Computed values

compound, symmetry, functional, computed band gap [eV]
Al3Ru2Co, P4/mmm, r2SCAN, 0.00
InY3Se6, Cmc21, r²SCAN+rVV10, 1.81